Simulation summary

Within optB88-vdW//rev-vdW-DF2, Al(CH3)3 adsorbed on Al-terminated Al3Ta(110) precovered with 7.2 Br per nm² (supercell area of 1.4 nm²) (remark: the same calculation in rev-vdW-DF2 missed its lab check on clean surfaces; the surface itself rearranges; the layer rearranges into a lower form than its reference; an adsorbed state may be short-lived; the layer has a lower arrangement that the search missed; may include a further rebuilding of the surface; it binds differently on the clean surface) is found to have a change in adsorption energy relative to the clean surface (positive = weaker binding) of 0.43 eV.

SiH2Cl2 adsorbed on bare RuO2(110) (coverage 0.85 per nm², intact) was studied in vdW-DF2 (remark: at best metastable, as a reacted form is lower in r2SCAN+rVV10), where its shortest Cl-Ru bond length between adsorbate and surface equals 2.75 Å.

The band of the Mo-F stretch of F bonded to Mo (one mode per cell) at the reacting site after the step O-H* + (O)2MoF4* → (O)3MoF3* + HF (earlier: MoF6 binds at O-H and loses F as HF, then the grafted group loses F as HF to another O-H) on hydroxylated (0001) surface of α-Al2O3 at a bridging OH coverage of 15.3 nm⁻² (1.4 nm² surface cell) was studied in r2SCAN+rVV10 (remark: not checked against measurements; the product may have lower forms; less sure, as it couples to atoms that were held), where its integrated IR absorption intensity per cell, polarised along the surface normal equals 97 km/mol.

Within PBEsol ΔSCF on r2SCAN+rVV10 geometries, a surface Ga atom (bonded to 3 N, and to C of the adsorbate; 0.1 Å below the adsorbate-free surface's top heavy atom) beside intact adsorbed acetylacetone (enol) on bare GaN(10-10) (coverage 1.01 per nm²) (remark: its lab check passed, but had no case like this; its calibration, in a metal, may not carry over; at best metastable, as a reacted form is lower) is found to have a Ga 2p3/2 BE (vs. E_vac of the adsorbate-free surface, one-point calibration to experiment) of 1121.93 eV.

Within r2SCAN, the point defect C(Hf) in HfO4Zr [P21] (ordered phase of the alloy) (remark: this charge state isn't settled) is found to have a Bader charge on C for defect charge state q = +4 of 2.32 e.

Within LAK on r2SCAN geometries, a Ga atom (neighbours O at 1.89, 1.93, 1.98, 1.99 and 2.00 Å; nearest metal Ga at 2.86 Å; 2.42 Å from the defect) at interstitial H (charge +1; as a hydroxyl; nearest metals Ga at 2.4 Å, In at 2.8 Å, Ga at 2.8 Å, Ga at 3.0 Å and In at 3.1 Å) in amorphous In-Ga-Zn-O (In:Ga:Zn = 1:4:1) (remark: such values missed their lab check; a learned potential made the glass) is found to have a NQCC C_Q for Ga-71 of 12.6 MHz and an EFG asymmetry parameter η of 0.63.

Within PBEsol ΔSCF on r2SCAN+rVV10 geometries, an N atom (bonded to 2 C and Sn) of intact adsorbed Sn(NMe2)4 on clean MgO(100) surface (coverage 0.71 × 10¹⁴ cm⁻²) (remark: not checked against measurements) is found to have a N 1s CLS w.r.t. N coordinated to 2 C and 1 Sn in a free Sn(NMe2)4 molecule of -1.25 eV.

antipolar orthorhombic (Pbca) Hf0.5Zr0.5O2 doped with 12.5 cat.% Y, charge-compensated by oxygen vacancies on 3.12% of the O sites (εxx = εyy = 0% referred to the polar phase's (001) plane, this phase's own lowest-energy orientation, one SQS realization, Hf14Zr14Y4O62) was studied in r2SCAN+rVV10, where its effective coordination number (ECN) of O equals 3.4 and its average bond length of O equals 2.146 Å.

Within r2SCAN, one extra W atom in Ni3Si [Pm-3m] (kick-out configuration on an Ni site) is found to have a Bader charge on W of 0.80 e, an atomic magnetic moment of tungsten of 0.07 μ_B, an Ω_rel of 25.6 Å3, a shortest W-Ni interatomic distance of 2.50 Å and a shortest W-Si interatomic distance of 2.62 Å.

Within HSE06-D3(BJ)//r2SCAN+rVV10 with a ωB97M-V cluster correction, the reaction O-AlMe(OH)* + H2O → O-Al(OH)2* + CH4 (co-reactant's ligand exchange; following O-H* + AlMe3 → O-AlMe2* + CH4 and then O-AlMe2* + H2O → O-AlMe(OH)* + CH4; the grafted Al is bonded to one O and one OH of the surface) on α-cristobalite SiO2(101) with 4.9 single silanols per nm² (1.63 nm² cell) (remark: not checked against measurements) is found to have a reaction energy from separated reactants to separated products of -1.36 eV, an energy change on going from infinitely separated reactants to surface-bound products, before any desorb of -1.52 eV and a desorption energy of the gas-phase product of 0.16 eV.

the reactant complex of the gas-phase ligand exchange Ta(C2H5)F4 + Zn(C2H5)2 → Ta(C2H5)2F3 + Zn(C2H5)F (singlet) was studied in ωB97X-D3(BJ), where its r_Ta–F (bond cleaved in the reaction) equals 1.91 Å, its Mayer bond order for the tantalum–fluorine bond that undergoes cleavage in the reaction equals 0.89, its r_Zn–C (bond cleaved in the reaction) equals 2.02 Å, its Mayer bond order for the zinc–carbon bond that undergoes cleavage in the reaction equals 0.77, its Ta–C separation for the bond created by the reaction equals 2.72 Å and its Mayer bond order of the new Ta–C bond made by the reaction equals 0.22.

An In atom (bonded to 5 O; 3.80 Å from the defect) at an O vacancy holding one H (charge -1; as H on metal; the missing O was bonded to 2 In and 2 Zn; nearest metals Zn at 1.8 Å, Zn at 1.9 Å, In at 2.1 Å, In at 2.6 Å and Zn at 3.7 Å) in amorphous In-Ga-Zn-O (In:Ga:Zn = 3:1:1) was studied in r2SCAN (remark: not checked against measurements; a learned potential made the glass; it may ionize in a larger cell; metals trap two of the electrons, and in HSE06 such forms are almost never as stable as charge +1; without the cell's charged background, about 0.2 eV higher per unit of positive charge; with the core hole its sign may differ), where its initial-state ΔBE(In 1s) vs. the In mean in the defect-free film equals -0.04 eV and its initial-state ΔBE(In 1s) vs. the same atom without the defect equals 0.10 eV.

Within G0W0@ωB97X-D3(BJ)//ωB97X-D3(BJ), gaseous Ni(dmap)2 (name: bis(1-dimethylamino-2-propoxo)nickel) (remark: not checked against measurements) is found to have a binding energy of occupied level 25 counted down from the HOMO, degenerate levels counted once of 20.1 eV, a binding energy of occupied level 26 counted down from the HOMO, degenerate levels counted once of 22.4 eV, a binding energy of occupied level 27 counted down from the HOMO, degenerate levels counted once of 23.1 eV, a binding energy of occupied level 28 counted down from the HOMO, degenerate levels counted once of 23.7 eV, a binding energy of occupied level 29 counted down from the HOMO, degenerate levels counted once of 28.3 eV and a binding energy of occupied level 30 counted down from the HOMO, degenerate levels counted once of 29.3 eV.

A surface Ru atom (bonded to 3 H and 9 Ru, and to N of the adsorbate; 0.1 Å above the adsorbate-free surface's top heavy atom) beside intact adsorbed MeNH2 on 1 ML H(fcc)/Ru(0001) (coverage 0.99 × 10¹⁴ cm⁻²) was studied in r2SCAN on r2SCAN+rVV10 geometries, where its ground-state Bader charge of Ru equals 0.29 e and its q_Bader(Ru) with the core hole (hole charge included) equals -0.02 e.

Au replacing N in TaN [P-6m2, hexagonal] was studied in PBEsol on r2SCAN geometries (remark: not checked against measurements; may not be converged with the cell's size), where its E_sol(Au) vs. bulk Au and N2 equals 11.92 eV.

Within r2SCAN, GaN (wurtzite), Li content 8.33% and Ta content 8.33% of cation sites (0 GPa, one Ga40Li4Ta4N48 quasirandom supercell, spatially uniform +P to −P switching through P6_3/mmc) (remark: not checked against measurements) is found to have a barrier height for polarization switching of 278.3 meV per formula unit, an energy of the polarization-reversed state with respect to the starting state, for a fixed dopant arrangement of -5.9 meV per formula unit and a half the switched polarization along c of 122.0 μC/cm².